Crystal	Symmetry	Case	Functional	Remark	Work function φ [eV]
Ti$_2$RuNi$_2$Al$_5$(110) slab	P4/mmm	6.2 Å slab	GGA-PBEsol	-	4.44
Y$_5$AuSe$_4$(100) slab	I4/m	4.5 Å slab	HSE	-	2.79
Y$_5$Te	-	slab cut parallel to the (110) plane, thickness ≈ 13 Å, La substituted for the outermost Y	vdW-DF-cx	-	2.21
V$_3$Mo	-	slab cut parallel to the (100) plane, approximately 9 Å thick, {100} in cubic notation, with niobium replacing the outermost vanadium	HISS	-	4.22
HfPdNiAl(11$\bar{2}$0) slab	P$\bar{6}$m2	10.4 Å slab	r²SCAN	-	4.43
HfTaSe$_2$Te$_2$	P2/m	2D sheet, 3L	r2SCAN+rVV10+SOC	-	4.67
MgFe$_6$Ge$_4$	-	slab cut parallel to the (0001) plane, thickness ≈ 13 Å, indices referred to the ordered cell, Pb substituted for the outermost Ge	vdW-DF-C09	-	4.08
Sc$_4$Ru$_3$Ga(10$\bar{1}$0) slab	R$\bar{3}$m	5.2 Å slab	r²SCAN	-	3.51
WPt$_2$(001) slab	Cmcm	9.0 Å slab	WC	-	5.40
In$_4$GaAs$_5$(100) slab	I$\bar{4}$	4.7 Å slab	WC	doubtful	4.17
Hf5Se4	I4/m	(110) surface, 21.9 Å film	HSE	-	3.41
Ru$_2$Ni(001) slab	Cmcm	4.2 Å slab	GGA-PBEsol	-	5.18
Mg$_2$Pd$_4$AuBi(11$\bar{2}$0) slab	R$\bar{3}$m	4.5 Å slab	r²SCAN	-	4.14
Ti$_4$Ta$_4$W$_3$(100) slab	C2/m	14.4 Å slab	r2SCAN+SOC	-	3.44
ScHfRhZn(110) slab	P4mm	4.6 Å slab	r²SCAN	-	3.85
AgNiO$_2$ (silver nickelate)	-	slab cut parallel to the (001) plane, thickness ≈ 7 Å, indices referred to the ordered cell, Cu substituted for the outermost Ag	HSEsol	doubtful: this k-mesh is coarse for a metal	5.61
LaScNiP$_2$(10$\bar{1}$0) slab	P6$_3$mc	10.4 Å slab	HISS+SOC	doubtful: this k-mesh is coarse for a metal	3.35
ScAu$_3$(001) slab	Pmmn	14.9 Å slab	HSE	-	4.38
AgAuPdSn(110) slab	F$\bar{4}$3m	9.2 Å slab	r²SCAN	-	4.47
MnNi$_2$Zn(100) slab	I4/mmm	7.5 Å slab	GGA-PBEsol	-	4.60
AuInSn(110) slab	F$\bar{4}$3m	11.7 Å slab	HSE	-	4.32
Pt$_3$Ag$_5$(110) slab	P4/mmm	9.9 Å slab	BLYP	-	4.29
Sc5PSe4	I4/m	(100) surface, 17.0 Å film	HSE	-	2.78
Mg$_4$Sn$_3$(100) slab	Immm	8.1 Å slab	DFT-LDA	-	3.79